DFT results

Calculations on WMo2Te6 (space group Pmn21) with r2SCAN+rVV10 yield a net magnetic moment μ of 0.0 μB/atom.
With HSE06, we obtain for CrV4MoO9 (space group P-3) a calculated lowest direct bandgap of 1.75 eV and a density of 5.37 g/cm³.
Calculations on the (0001) surface of Rh2Pt3Bi2Sb4 (space group P-3m1) with r2SCAN+D3 yield a work function of 4.2 eV.
With derived from HSE06, and from the study of doping limits (r2SCAN, against HSE06's band edges), we obtain for Y(SeH)Se (space group Pmn2_1) an energy difference between the n-type and p-type doping limits of 0.93 eV.
Calculations on MnFe3CoAs4 (space group Cm) with r2SCAN yield an atomic volume of 16 Å³ per atom.
Calculations on KBaB6Se (space group C2221) with r2SCAN yield an atomic volume of 16 Å³ per atom.
With r2SCAN, we obtain for CoNi8Ga3 (space group C2/m) a shear modulus of 87 GPa and a Young's modulus of 227 GPa.
With r2SCAN+rVV10, we obtain for Y2Te3 (space group R-3m) an atomic volume of 35 Å³ per atom.
Calculations on a (10-10)-oriented Sm3Sc2Pt3 surface (space group P6_3/mcm) with r2SCAN yield a specific surface energy of 1.1 J/m^2.
Calculations on beta-Cd(OH)2 with r2SCAN+D4 yield an E_f of -1.2 eV atom⁻¹. Experimentally, Cd(OH)2 (P-3m1) has a formation enthalpy of -560.7 kJ/mol (hexagonal, 298 K).
Calculations on CsAcTh2Te4 (space group R-3m) with r2SCAN yield a calculated band gap E_g of 0.0 eV.
Calculations on a (001)-oriented CaSc2O surface (space group P4/nmm) with r2SCAN yield a specific surface energy of 0.7 J/m^2.
With r2SCAN, we obtain for B5CN4 (space group Pmma) a calculated band gap E_g of 0.0 eV.
With r2SCAN, we obtain for Hf6Sn3C4 (space group P-6m2) a bulk elastic modulus of 152 GPa.
Calculations on a (11-20)-oriented PbZn16Hf15O48 surface (space group R3) with r2SCAN yield a specific surface energy of 1.6 J/m^2.
Calculations on KSr2Si3ON5 (space group P2_1/c) with r2SCAN yield a density of 3.77 g/cm³, a formation energy with respect to competing phases of 66 meV/atom and an atomization energy per atom of 5.26 eV atom⁻¹.